Calculated properties

crystal  symmetry  functional  λ at the reflectance dip [nm]  dip reflectivity R$_{dip}$ [%]
La$_{6}$CBi$_{2}$N  Fm-3m  r2SCAN+rVV10  530  22